Q: What does r²SCAN on r²SCAN+rVV10 geometries give for a C atom (in a molecule with no bond to the surface; bonded to 3 H and Si; C-Si 1.87 Å) of intact adsorbed SiMe3(OEt) on Ru(0001) surface with a 1/4 ML p(2×2) oxygen adlayer in hcp hollow sites (θ = 0.99 nm⁻²)?
A: The C Bader charge (ground state) is -0.77 e, the C Bader charge (core-hole state, incl. hole charge) is -1.46 e and the Bader electrons gained by the adsorbate upon core-hole creation (overestimates the charge transfer) is 0.34.

Q: What does r²SCAN+rVV10 give for HfO<sub>2</sub>:Sc,Mo (12.5 and 6.25 cat%, respectively) in the monoclinic P21/c phase (zero stress, one Hf<sub>26</sub>Sc<sub>4</sub>Mo<sub>2</sub>O<sub>64</sub> special quasirandom structure (SQS))?
A: The ECN of O is 3.3 and the mean bond length around O is 2.109 angstrom.

Task: estimate the r²SCAN on HSE06 geometries result for Ru on Ga's site in wurtzite GaN (P63mc) (charge +2, spin 1/2, about Cs symmetry, nucleus: Ga with 4 N at 1.93 to 2.03 Å, 3.26 Å from the atom with the most spin) (remark: the isotropic part lacks core polarization; in a test radical the isotropic part was over 25% off the all-electron value).
Answer: gallium-69 contact hyperfine constant 18.4 MHz and ⁶⁹Ga anisotropic hyperfine parameter b (A∥ = a + 2b) 6.57 MHz

Task: estimate the r²SCAN+rVV10 result for the reaction NH3(g) → NH2* + H* (dissociative adsorption; NH2 goes to the In atom and H to the As atom) at two bonded surface atoms (bare In and bare As) on clean InAs(110) surface (lateral cell area of 1.57 nm²).
Answer: product-state bond length of the newly formed N–In bond 2.05 angstrom and product-state bond length of the newly formed H–As bond 1.54 angstrom

Task: estimate the DFT-r2SCAN result for W-site Ce in tungsten trioxide (WO<sub>3</sub>) (P2<sub>1</sub>/c, no. 14).
Answer: nearest-neighbour distance d<sub>NN</sub> of Ce (neighbour: O), charge +2 2.07 angstrom, displacement of Ce from the lattice site in charge state +2 0.09 angstrom, nearest-neighbour distance d<sub>NN</sub> of Ce (neighbour: O), charge 0 2.06 angstrom, displacement of Ce from the lattice site in charge state 0 0.14 angstrom, nearest-neighbour distance d<sub>NN</sub> of Ce (neighbour: O), charge -2 2.08 angstrom and displacement of Ce from the lattice site in charge state -2 0.08 angstrom

Q: What does RPBE ΔSCF on r²SCAN+rVV10 geometries give for a surface Pd atom (bonded to 9 Pd, and to N of the adsorbate; 0.2 Å above the adsorbate-free surface's top heavy atom; one of 2 alike) beside intact adsorbed Hf(NMe2)4 on Pd(111) (clean surface) (θ = 0.95 nm⁻²) (remark: its lab check passed, but had no case like this)?
A: The Pd 3d5/2 BE (vs. E<sub>F</sub>, one-point calibration to experiment) is 335.68 eV and the XPS chemical shift of Pd 3d5/2 from the substrate component is 0.59 eV.

Task: estimate the HISS result for a Si vacancy neighboring a H interstitial defect in α-quartz silica (P3<sub>2</sub>21, no. 154) (net spin moment: 1 μB for charge -2, 0 μB for charge -3, metastable defect configuration for charge -3) (remark: one charge is never the lowest (negative U); an unsure charge correction; such values missed their lab check).
Answer: vertical defect-to-conduction-band transition energy, initial charge -3 4.43 eV and vertical luminescence energy for valence-band hole capture, initial defect charge -3 4.54 eV

Task: estimate the HISS + transition-state theory with r²SCAN prefactors result for hydrogen interstitial (H_i) in a-In-Ga-Zn-O with In:Ga:Zn = 1:1:4 (N = 156 atoms, sample 2) (remark: a learned potential made the glass; the activation energy is too high, to judge by measurements).
Answer: common logarithm of the defect's diffusion coefficient in cm² s⁻¹, charge state +1, 100 °C -19.7

Task: estimate the DFT-r2SCAN result for W at the fcc Cu Σ19(331)[1-10] symmetric tilt grain boundary (solute on the Cu site 3.5 Å away from the interface plane, boundary area of 1.11 nm² per solute atom) (remark: this method missed its lab check).
Answer: dopant or impurity segregation energy, bulk Cu substitutional site as zero (negative if trapped) 0.05 eV

Task: estimate the TASK on r²SCAN geometries result for Zr-substituted GaAs (F-43m, Ga-site dopant fraction 6.25%, dopant concentration 1.4×10²¹ cm⁻³) (periodically repeated neutral dopants, lattice constants fixed at the undoped r2SCAN values, no SOC) (remark: not checked against measurements).
Answer: computed mean energy of the majority-spin Zr d level in the gap above the valence band edge 1.51 eV, computed bottom of the majority-spin Zr d level in the gap, above the valence band edge 1.32 eV, computed top of the spin-majority Zr d states within the gap relative to the valence band maximum 1.65 eV, filling of the majority-spin Zr d level in the gap 49 % and PDOS weight on Zr of the majority-spin Zr-d in-gap state 70 %

Q: What does DFT-r2SCAN give for polar orthorhombic (Pca21) Hf0.75Zr0.25O2 with Ti on 3.12% of the cation sites (stress-free, one quasi-random Hf23Zr8TiO64 cell, single domain, axis 1 the long one and 3 along the polarization as counted from fluorite) (remark: not checked against measurements)?
A: The e33 piezoelectric coefficient is -1.52 C/m2, the e31 piezoelectric coefficient is -2.37 C/m2, the e32 piezoelectric coefficient is -1.81 C/m2, the e15 piezoelectric coefficient is -0.42 C/m2 and the e24 piezoelectric coefficient is 0.64 C/m2.

Q: What does PBEsol on HSE06 geometries give for interstitial H (charge -1; 5.2 Å into the amorphous ZrO2 from the interface; nearest its centre are H at 0.0 Å, Zr at 2.0 Å and Zr at 2.0 Å) in a stack of amorphous Al<sub>2</sub>O<sub>3</sub> capped with amorphous ZrO<sub>2</sub> (remark: atoms' shifts narrowly missed their lab check; one small model of the interface; includes a wider rearrangement of the stack)?
A: The initial-state O 1s XPS shift produced by the defect at a single atomic site 2.6 Å from its center is -0.06 eV, the defect-induced ΔE<sub>B</sub>(O 1s) (initial state, one atom 2.7 Å from the defect center, lower of 2 distinct values there) is -0.12 eV, the initial-state contribution to the defect-induced O 1s binding-energy shift ΔE<sub>B</sub> of an individual atom 2.7 Å from the defect center (algebraically higher of 2 distinct shifts at that distance) is 0.01 eV, the initial-state Zr 3d XPS shift produced by the defect at a single atomic site 2.8 Å from its center is -0.04 eV, the defect-induced ΔE<sub>B</sub>(O 1s) (initial state, one atom 3.2 Å from the defect center, lower of 2 distinct values there) is -0.11 eV and the initial-state contribution to the defect-induced O 1s binding-energy shift ΔE<sub>B</sub> of an individual atom 3.2 Å from the defect center (algebraically higher of 2 distinct shifts at that distance) is 0.04 eV.

Task: estimate the HSE06 on r²SCAN geometries result for an O atom (bonded to 1 In, 1 Ga and 1 Zn; 3.90 Å from the defect) at interstitial H (charge -1; as H on metal; nearest metals Zn at 1.8 Å, Zn at 1.8 Å, Zn at 2.5 Å, Zn at 2.7 Å and In at 3.0 Å) in amorphous oxide with a metal composition of In:Ga:Zn = 1:1:2 (remark: such values missed their lab check; a learned potential made the glass; usually not the lowest form at this charge).
Answer: ¹⁷O quadrupole coupling C_Q (eQV_zz/h) 3.90 MHz

Q: What does r²SCAN on HSE06 geometries give for N on O's site next to Zr on La's site in hexagonal La2O3 (P-3m1) (charge +3, spin 1/2, on the O site with 4 La at a mean 2.39 Å, about C1 symmetry, nucleus: N with 1 O at 1.36 Å, 1 Zr at 2.25 Å and 3 La at 2.57 to 3.26 Å, part of the defect and with the most spin)?
A: The e²Qq/h (¹⁴N) is -6.51 MHz and the integrated spin magnetization in the atom's Voronoi volume is 0.662 electrons.

Q: What does PBEsol on HSE06 geometries give for a Ga-on-As antisite defect neighboring As-site O in ZB gallium arsenide (charge 0, spin 1/2, about C1 symmetry, nucleus: Ga with 4 Ga at 2.37 to 2.50 Å, part of the defect and with the most spin) (remark: the isotropic part lacks core polarization)?
A: The gallium-69 contact hyperfine constant is -5.15 MHz and the ⁶⁹Ga anisotropic hyperfine parameter b (A∥ = a + 2b) is 62.7 MHz.

Q: What does DD-PBE0 on HSE06 geometries give for Ga-site Zn neighboring an O vacancy in monoclinic gallium oxide (charge state 0, S = 1/2, at the O site coordinated by 3 Ga (mean bond length 1.91 Å) and the Ga site coordinated by 6 O (mean bond length 2.00 Å), approximately C1 symmetry) (remark: this charge is never the stable one)?
A: The integrated spin density summed over all Ga sites is 0.59 electrons, the integrated spin density summed over all O sites is 0.35 electrons and the integrated spin density summed over all Zn sites is 0.06 electrons.

Q: What does DFT-r2SCAN give for Si-doped polar orthorhombic Hf<sub>0.25</sub>Zr<sub>0.75</sub>O<sub>2</sub> (Pca2₁) with Si on 6.25% of cation sites (zero stress, single Zr<sub>23</sub>Hf<sub>7</sub>Si<sub>2</sub>O<sub>64</sub> SQS, homogeneous polarization switching via Pbcm, O ions crossing the cation planes) (remark: not checked against measurements; a more distorted form of the stress-free polar phase is lower)?
A: The transition-state energy for polarization switching, relative to the initial polar state is 175.7 meV per formula unit, the E<sub>reversed</sub> − E<sub>initial</sub> (dopants fixed in place) is -1.2 meV per formula unit and the spontaneous polarisation along c, taken as half the switched charge is 84.0 μC cm⁻².

Task: estimate the DFT (LDA) result for anatase-type TiO<sub>2</sub> doped with 1 Ti-site In and 1 O-site F per 16 formula units (energetically preferred among the configurations studied, free of stress, space group No. 25 (Pmm2), a ≤ b (ideal anatase host axes)) (remark: not checked against measurements).
Answer: lattice parameter a 3.753 angstrom, lattice parameter b 3.753 angstrom, unit cell parameter c 9.633 angstrom and V/f.u. 33.91 Å³

Task: estimate the r²SCAN ΔSCF on r²SCAN+rVV10 geometries result for an N atom (in C2H7NSi; bonded to 2 C and Si; accepting an H bond from O) of the adsorbed product of the step O-H* + O-SiH(NMe2)2* → (O)2SiH(NMe2)* + HNMe2 (earlier: SiH(NMe2)3 binds at O-H and loses NMe2 as HNMe2) on hydroxylated alpha-phase Al<sub>2</sub>O<sub>3</sub> (0001) with 15.3 × 10¹⁴ bridging OH groups per cm² (θ = 0.73 nm⁻²) (remark: its lab check passed, but had no case like this; the product may have lower forms).
Answer: N 1s BE (vs. E<sub>vac</sub> of the adsorbate-free surface, one-point calibration to experiment) 402.46 eV

Q: What does rev-vdW-DF2 give for Bi2 cluster adsorbed on monolayer MoSe<sub>2</sub> (most favorable adsorption geometry found, cluster unreacted with the surface) (remark: the same calculation in r2SCAN+rVV10 missed its lab check)?
A: The energy per atom to break the cluster up completely into isolated adatoms on the surface is 1.28 eV, the energy cost of splitting off one atom as an isolated adatom is 2.57 eV and the cluster binding energy per atom with respect to atoms in vacuum (> 0 if bound) is 1.69 eV.

Q: What does LAK on r²SCAN geometries give for a Ga atom (bonded to 4 O; 2.38 Å from the defect) at interstitial H (charge -1; as H on metal; nearest metals Ga at 1.7 Å, Zn at 1.7 Å, Ga at 2.4 Å, In at 2.9 Å and In at 2.9 Å) in amorphous In-Ga-Zn oxide (In:Ga:Zn = 3:2:1) (remark: such values missed their lab check; a learned potential made the glass; usually not the lowest form at this charge)?
A: The ⁷¹Ga quadrupolar coupling constant C_Q is 19.5 MHz.

Q: What does binary-encounter-Bethe (BEB) theory on G0W0 levels//ωB97X-D3(BJ) give for gaseous Ge(OH)2 (name: dihydroxogermanium) (remark: not checked against measurements)?
A: The ionization rate constant K<sub>iz</sub> for Maxwellian electrons at T<sub>e</sub> = 2 eV is 1.5e-16 m³/s, the ionization rate constant K<sub>iz</sub> for Maxwellian electrons at T<sub>e</sub> = 3 eV is 1.4e-15 m³/s, the ionization rate constant K<sub>iz</sub> for Maxwellian electrons at T<sub>e</sub> = 5 eV is 9.2e-15 m³/s and the ionization rate constant K<sub>iz</sub> for Maxwellian electrons at T<sub>e</sub> = 10 eV is 4.9e-14 m³/s.

Q: What does RPBE give for a single Sb adatom on Pt(100) (remark: not checked against measurements)?
A: The ΔE<sub>ads</sub> from the free atom (negative = exothermic) is -5.010 eV.

Q: What does PBEsol ΔSCF on r²SCAN+rVV10 geometries give for an N atom (in CH6AlN2; bonded to 2 H and N; accepting an H bond from N) of the adsorbed product of the step N-AlMe2* + N2H4 → N-AlMe(NHNH2)* + CH4 (earlier: AlMe3 monomer binds at N-H and loses Me as CH4) on NH<sub>2</sub>/H-terminated AlN(10-10) (one NH<sub>2</sub> on each top-layer Al, one H on each top-layer N) (θ = 1.08 nm⁻²) (remark: not checked against measurements; the product may have lower forms)?
A: The ΔBE(N 1s) vs. N bonded to 2 H and N in N<sub>2</sub>H<sub>4</sub>(g) is -1.91 eV.